When the reaction Al(CH3)Cl2* → AlCl2* + CH3* on Al-terminated θ-CuAl2(001) is calculated with harmonic transition-state theory on RPBE//rev-vdW-DF2, the log10 of the rate constant of the forward reaction in s⁻¹ at 200 °C is 3.3, the log10 of the rate constant of the forward reaction in s⁻¹ at 300 °C is 4.9, the log10 of the rate constant of the forward reaction in s⁻¹ at 400 °C is 6.0, the log10 of the reverse rate constant in s⁻¹ at 300 °C, per site at unit coverages is 5.6 and the log10 of the reaction probability per incident gas molecule at 300 °C is -4.5.
We ran r2SCAN-D4//PBE0-D3(BJ) on the gas-phase reaction GaMe(OH)2 → Ga(OH)2 + Me (remark: not checked against measurements) and found that its bond dissociation enthalpy, ΔH_298 is 290.7 kJ/mol.